VxTi1−xO2 (x = 0.9) in No. 62, random-alloy phase by r2SCAN+U -> ΔEf -2.49 eV per atom
KV4O8 in I4/m by r2SCAN meta-GGA -> ΔEf -2.62 eV per atom
anti-PbO-type CoSe by r2SCAN+rVV10 -> ΔEf -0.20 eV per atom; vs expt.: CoSe (P63/mmc): formation enthalpy -14.6 kcal/mol (298 K)
Ca0.25Sr0.75SnO3 in Pnma, random alloy by r2SCAN meta-GGA -> ΔEf -2.48 eV per atom
Fe7(PO4)6 in No. 2 by r2SCAN+U -> ΔEf -2.20 eV per atom
In3TeBr7 in No. 8 by r2SCAN+rVV10 -> ΔEf -0.90 eV per atom
cation-ordered rock salt Li3NbO4 by r2SCAN meta-GGA -> ΔEf -2.63 eV per atom
ZrxNi1−xO2 (x = 0.938) in No. 14, random-alloy phase by r2SCAN meta-GGA -> ΔEf -3.52 eV per atom
Cr0.75Ta2.25B4 in No. 71, random-alloy phase by r2SCAN meta-GGA -> ΔEf -0.68 eV per atom
Bi3O2S3 in No. 139 by r2SCAN+rVV10 -> ΔEf -0.84 eV per atom
LaAsS in No. 62 by r2SCAN meta-GGA -> ΔEf -1.90 eV per atom
CuGaxFe1−xS2 (x = 0.75) in No. 122, random-alloy phase by r2SCAN meta-GGA -> ΔEf -0.66 eV per atom